Simulation summary

Within HSE06-D3(BJ)//r2SCAN+rVV10, the reaction OMe* + MoCl5 → Cl* + MoCl4(OMe) on (101)-oriented α-cristobalite SiO2 capped with 4.9 OCH3 per nm² of surface (1.63 nm² of surface per supercell) (remark: not checked against measurements) is found to have a reaction energy with the products still adsorbed, referenced to the separated reactants of -0.77 eV, an energy of the separated products relative to the separated reactants of -0.05 eV and a by-product desorption energy of 0.72 eV. The reaction [C6H5O3P]H* + Ru(EtCp)2 → [C6H5O3P]Ru(EtCp)* + EtCpH (Ru(EtCp)2 = bis(ethylcyclopentadienyl)ruthenium) at a full inhibitor layer of phenylphosphonic acid (bound by PhPO3H2 → PC6H6O3* + ½ H2; 4.5 per nm²), less one molecule per cell, on bare TiN(100) slab (1.78 nm² of surface per supercell) was studied in optB88-vdW//r2SCAN+rVV10 (remark: not checked against measurements), where its reaction energy with the products still adsorbed, referenced to the separated reactants equals 1.65 eV and its energy of the separated products relative to the separated reactants equals 2.36 eV. The reaction [CH3S]* + HfCl4 → Cl* + [CH3S]HfCl3 at a full inhibitor layer of methanethiol (bound by MeSH + OH* → CH3S* + H2O; 3.3 per nm²) on a-HfO2 (6.7 OH/nm²) (1.19 nm² of surface per supercell) was studied in HSE06-D3(BJ)//r2SCAN+rVV10 (remark: not checked against measurements; one patch of a glass that a learned potential made), where its energy of the separated products relative to the separated reactants equals 0.10 eV. Within rev-vdW-DF2//r2SCAN+rVV10, the reaction Ru(dmbd)(CO)3 → Ru(dmbd)(CO)2* + CO* (Ru(dmbd)(CO)3 = tricarbonyl(2,3-dimethylbutadiene)ruthenium) on bare NiSi(010), in the setting Pnma, whose b is the shortest axis (1.13 nm² cell) (remark: not checked against measurements; the slab has a lower form) is found to have a reaction energy with the products still adsorbed, referenced to the separated reactants of -1.99 eV. The reaction C2H5O* + H2O → EtOH + OH* at a full inhibitor layer of ethanol (bound by EtOH + OH* → C2H5O* + H2O; 3.4 per nm²) on amorphous WO3 with 4.1 OH per nm² (a model of tungsten's native oxide) (1.46 nm² cell) was studied in HSE06-D3(BJ)//r2SCAN+rVV10 (remark: r2SCAN+rVV10 missed its lab check on layers' densities and losses; one patch of a glass that a learned potential made), where its reaction energy with the products still adsorbed, referenced to the separated reactants equals 0.57 eV, its energy of the separated products relative to the separated reactants equals 0.35 eV, its annealed-surface reaction energy, separated reactants to separated products equals 0.26 eV and its by-product desorption energy equals -0.23 eV. Within r2SCAN+rVV10, the reaction C2H5O* + H2O → EtOH + OH* at a full inhibitor layer of ethanol (bound by EtOH → C2H5O* + H*; 5.1 per nm²) on bare TiSi2(001) in the C54 phase (1.57 nm² of surface per supercell) (remark: this method missed its lab check on layers' densities and losses; other bonds change too; the reference surface relaxed to a lower form; the slab has a lower form; the surface rearranged as it relaxed) is found to have a reaction energy with the products still adsorbed, referenced to the separated reactants of -0.62 eV, an energy of the separated products relative to the separated reactants of 0.47 eV and a by-product desorption energy of 1.09 eV. The reaction O-H* + CoCp2 → O-Co(C5H5)* + CpH (CoCp2 = bis(cyclopentadienyl)cobalt) on disordered RuO2 layer on Ru(0001), with 3.8 OH per nm² (a model of ruthenium's native oxide) (1.57 nm² cell) was studied in rev-vdW-DF2//r2SCAN+rVV10 (remark: not checked against measurements; its electronic state is in doubt; one patch of a glass that a learned potential made), where its reaction energy with the products still adsorbed, referenced to the separated reactants equals -0.37 eV, its energy of the separated products relative to the separated reactants equals 0.99 eV, its annealed-surface reaction energy, separated reactants to separated products equals -0.04 eV and its by-product desorption energy equals 1.35 eV. Within optB88-vdW//r2SCAN+rVV10, the reaction MoH(C5H5)2* + H2 → MoH2(C5H5)2* + H* (with that H on an atom that held the fragment, and then MoC10H12 leaves to the gas) on a-TiO2 (4.1 OH/nm²) bearing O-MoH(C5H5)2* formed by O-H* + Cp2MoH2 → O-MoH(C5H5)2* + H2 (1.46 nm² of surface per supercell) (remark: not checked against measurements; one patch of a glass that a learned potential made) is found to have a reaction energy with the products still adsorbed, referenced to the separated reactants of -0.64 eV, an energy of the separated products relative to the separated reactants of 0.76 eV and a by-product desorption energy of 1.40 eV. Within optB88-vdW//r2SCAN+rVV10, the reaction Ge2H6 → GeH3* + GeH3* on bare Ge(100) slab with buckled Ge–Ge dimers in p(2×2) periodicity (1.28 nm² of surface per supercell) (remark: not checked against measurements) is found to have a reaction energy with the products still adsorbed, referenced to the separated reactants of -1.71 eV. The reaction Hf(OiPr)4 → C12H27HfO4* + H* (by C-H scission, on the surface's metal atoms; Hf(OiPr)4 = tetraisopropoxohafnium) on bare cubic TaN(100), distorted (1.54 nm² cell) was studied in RPBE//r2SCAN+rVV10 (remark: not checked against measurements; a structure isn't fully relaxed; its electronic state is in doubt; the ideal slab's distortion is peculiar to this cell), where its reaction energy with the products still adsorbed, referenced to the separated reactants equals -0.92 eV. Within rev-vdW-DF2//r2SCAN+rVV10, the reaction [Cl]* + Hf(NMe2)4 → NMe2* + [Cl]Hf(NMe2)3 (Hf(NMe2)4 = tetrakis(dimethylamido)hafnium) at a full inhibitor layer of dichlorodimethylsilane (bound by SiMe2Cl2 → SiC2H6* + 2 Cl*; 2.0 per nm²) on bare (110) face of tungsten (1.48 nm² of surface per supercell) (remark: not checked against measurements) is found to have a reaction energy with the products still adsorbed, referenced to the separated reactants of -0.59 eV and an energy of the separated products relative to the separated reactants of -0.17 eV. Within optB88-vdW//r2SCAN+rVV10, the reaction RuCp2 → C10H9Ru* + H* (by C-H scission; RuCp2 = bis(cyclopentadienyl)ruthenium) on bare W-terminated (0001) WC (0.88 nm² of surface per supercell) (remark: not checked against measurements) is found to have a reaction energy before product desorption, relative to the separated reactants, with the surface annealed of -2.94 eV.